* monoclinic Sr2RuSnO6 [C2/m], +2% biaxial strain in the (100) plane: PBE net magnetic moment 0.2 μB per atom
* monoclinic Bi$_2$RuFeO$_6$ [C2/m, no. 12], under an applied pressure of 3 GPa: LDA net magnetic moment 0.4 μB per atom
* cubic Sr$_2$CrMoO$_6$ [Fm$\bar{3}$m, no. 225]: LAK (remark: doubtful) net magnetic moment 0.2 μB per atom
* tetragonal La$_2$MnAlO$_6$ [P4/mmm, no. 123], under an applied pressure of 12 GPa: PBE (remark: doubtful) net magnetic moment 0.3 μB per atom
* hexagonal Ca$_3$TiCAs$_2$ [P$\bar{6}$m2, no. 187]: PBEsol net magnetic moment 0.0 μB per atom
* hexagonal LiCo$_2$ [P6$_3$/mmc, no. 194], spin-polarized, FM: r2SCAN net magnetic moment 1.1 μB per atom
* cubic CoTi [Pm$\bar{3}$m, no. 221]: AM05 (remark: doubtful) net magnetic moment 0.0 μB per atom
* VOS [Cmmm]: PBEsol net magnetic moment 0.3 μB per atom
* trigonal Ba$_5$Ta$_2$V$_2$O$_{15}$ [P$\bar{3}$m1, no. 164]: r2SCAN net magnetic moment 0.0 μB per atom
* NiAs-type chromium antimonide: LDA net magnetic moment 1.3 μB per atom
* tetragonal ErAgOS [I$\bar{4}$m2, no. 119]: HSE06 net magnetic moment 0.7 μB per atom
* rhombohedral cesium nickel chloride (CsNiCl$_3$) [R$\bar{3}$m, no. 166]: LDA net magnetic moment 0.1 μB per atom